Computed values

a-WO3 surface (4.1 OH nm⁻²) representing the native oxide of tungsten, Mo(C6H6)2 adsorbed, 1.46 nm² periodic slab, gas held at 10 Pa by transition-state theory on rev-vdW-DF2//r2SCAN+rVV10 (remark: not checked against measurements; a structure isn't fully relaxed; an electron probably moves on adsorption; may be too low, as electrons probably enter the slab's coarsely sampled conduction band; one patch of a glass that a learned potential made; the adsorbed molecule is an ion) → log10 of the equilibrium fractional coverage by the intact molecule, ignoring reactions (250 °C) -1.7
β-Si3N4(0001) with 6.0 OH and 6.0 NH per nm², carrying the product of O-H* + Ru(tmm)(CO)3 → O-Ru(CO)3(tmm·H)*, H2 adsorbed, 1.50 nm² periodic slab, gas held at 10 Pa by transition-state theory on optB88-vdW//r2SCAN+rVV10 (remark: not checked against measurements; the slab has a lower form) → log10 of the equilibrium fractional coverage by the intact molecule, ignoring reactions (250 °C) -7.4
TiN(100) (clean surface), bis(ethylcyclopentadienyl)ruthenium adsorbed on a full inhibitor layer of N,N-dimethylaniline (bound by PhNMe2 → C8H10N* + ½ H2; 2.2 per nm²), less one molecule per cell,, 1.78 nm² periodic slab, gas held at 10 Pa by transition-state theory on r2SCAN+rVV10 (remark: not checked against measurements; its electronic state is in doubt; with estimated vibrations) → log10 of the equilibrium fractional coverage by the intact molecule, ignoring reactions (250 °C) -2.1
amorphous HfO2 surface bearing 6.7 OH groups per nm², tetrakis(tert-butoxo)hafnium adsorbed on a full inhibitor layer of butylphosphonic acid (bound by BuPO3H2 + OH* → PC4H10O3* + H2O; 3.3 per nm²), 1.19 nm² periodic slab, gas held at 10 Pa by transition-state theory on r2SCAN+rVV10 (remark: not checked against measurements; crowded by its periodic images; one patch of a glass that a learned potential made; with estimated vibrations) → log10 of the equilibrium fractional coverage by the intact molecule, ignoring reactions (250 °C) -8.2
amorphous Al2O3 surface bearing 7.2 OH groups per nm², Mo(CO)6 adsorbed on a full inhibitor layer of (dimethylamino)trimethylsilane (bound by SiMe3(NMe2) + H* → SiC3H9* + C2H7N; 2.7 per nm²), 1.11 nm² periodic slab, gas held at 10 Pa by transition-state theory on r2SCAN+rVV10 (remark: not checked against measurements; one patch of a glass that a learned potential made; the slab has a lower form; with estimated vibrations) → log10 of the equilibrium fractional coverage by the intact molecule, ignoring reactions (250 °C) -7.3
bare Ru(0001), (2,4-dimethylpentadienyl)(ethylcyclopentadienyl)ruthenium adsorbed on a full inhibitor layer of butanal (bound by butanal → C4H7O* + ½ H2; 3.8 per nm²), less one molecule per cell,, 1.57 nm² cell, gas at 10 Pa by transition-state theory on rev-vdW-DF2//r2SCAN+rVV10 (remark: not checked against measurements; with estimated vibrations) → log10 of the equilibrium fractional coverage by the intact molecule, ignoring reactions (250 °C) -10.0
clean W(110), dichlorodimethylsilane adsorbed, 1.13 nm² periodic slab, gas held at 10 Pa by transition-state theory on optB88-vdW//r2SCAN+rVV10 (remark: not checked against measurements) → log10 of the equilibrium fractional coverage by the intact molecule, ignoring reactions (250 °C) -5.9
clean Cu(111), tricarbonyl(2,3-dimethylbutadiene)ruthenium adsorbed on a full inhibitor layer of ethanol (bound by EtOH → C2H5O* + ½ H2; 4.7 per nm²), 1.48 nm² periodic slab, gas held at 10 Pa by transition-state theory on optB88-vdW//r2SCAN+rVV10 (remark: not checked against measurements; with estimated vibrations) → log10 of the equilibrium fractional coverage by the intact molecule, ignoring reactions (250 °C) -9.3
amorphous SiO2 surface bearing 4.1 OH groups per nm², 2,2,6,6-tetramethyl-3,5-heptanedione (enol) adsorbed, 1.45 nm² periodic slab, gas held at 10 Pa by transition-state theory on HSE06-D3(BJ)//r2SCAN+rVV10 (remark: not checked against measurements; one patch of a glass that a learned potential made; the slab has a lower form) → log10 of the equilibrium fractional coverage by the intact molecule, ignoring reactions (250 °C) -2.5
disordered RuO2 layer on Ru(0001), with 3.8 OH per nm² (a model of ruthenium's native oxide), tetrakis(dimethylamido)hafnium adsorbed on a full inhibitor layer of acetic acid (bound by AcOH + OH* → C2H3O2* + H2O; 3.8 per nm²), 1.57 nm² cell, gas at 10 Pa by transition-state theory on optB88-vdW//r2SCAN+rVV10 (remark: not checked against measurements; its electronic state is in doubt; one patch of a glass that a learned potential made; with estimated vibrations) → log10 of the equilibrium fractional coverage by the intact molecule, ignoring reactions (250 °C) -5.1
bare Mo(110), MoO2Cl2 adsorbed on a full inhibitor layer of hexanethiol (bound by HexSH → C6H13* + S* + ½ H2; 2.6 per nm²), 1.54 nm² cell, gas at 10 Pa by transition-state theory on optB88-vdW//r2SCAN+rVV10 (remark: not checked against measurements; the inhibitors move aside, over an unknown barrier; with estimated vibrations) → log10 of the equilibrium fractional coverage by the intact molecule, ignoring reactions (400 °C) 0.0
amorphous TiO2 surface bearing 4.1 OH groups per nm², bis(ethylcyclopentadienyl)ruthenium adsorbed on a full inhibitor layer of butanethiol (bound by BuSH + OH* → C4H9S* + H2O; 2.7 per nm²), 1.46 nm² periodic slab, gas held at 10 Pa by transition-state theory on rev-vdW-DF2//r2SCAN+rVV10 (remark: not checked against measurements; one patch of a glass that a learned potential made; with estimated vibrations) → log10 of the equilibrium fractional coverage by the intact molecule, ignoring reactions (250 °C) -7.4